compound & space group & system & method & remark & result \\
\hline
Ca2BaSe3(10-11) & P-3m1, trigonal & terminated by half a plane of Ba, with Se beneath, from the bulk band edges & HSE & - & VBM depth below vacuum 4.47 eV \\
Ba2CuB2O6(001) & C2/m, monoclinic & Ba-terminated, with 2 O beneath, from the bulk band edges & HSE & - & conduction band minimum below the vacuum level 0.90 eV \\
K4(H2P2O7)2·H2O & C2/c & O vacancy, site 4e at 0 0.5 0.25, in the growth that favours it most & r²SCAN with HSE06 band edges & further charges may be stable & ΔEf(q = +2) with the Fermi energy at the VBM -3.92 eV; ΔEf(q = 0) with the Fermi energy at the VBM 1.15 eV \\
Ag2InAlO4 & P-3m1 & - & r²SCAN with HSE06 band edges & only lower bounds & p-type doping limit above the VBM -0.53 eV; depth of the n-type pinning level below EC 0.31 eV \\
Ir2GaBiS6 & P21/m, monoclinic & gallium vacancy (V(Ga)) & r²SCAN with HSE06 band edges & further charges may be stable & photoluminescence linewidth at 300 K for recombination of a valence-band hole with the defect in charge state -2 0.24 eV \\
WSc6O12 & R-3, rhombohedral & interstitial hydrogen (H(i)) & r²SCAN with HSE06 band edges & - & photoluminescence linewidth at 300 K for recombination of a valence-band hole with the defect in charge state 0 0.68 eV \\
TmNi4In & F-43m & (111) surface, ending in In over Ni and, on the other side, ending in 3 Ni over Tm & r²SCAN & - & γ_avg 1.82 J m-2; directionally averaged mean tensile surface stress f 1.2 N/m \\
W4Hf9Se & P63/mmc, hexagonal & selenium diffusion via vacancies, path: the easiest & r²SCAN on a learned potential's paths & - & E_mig 4.23 eV \\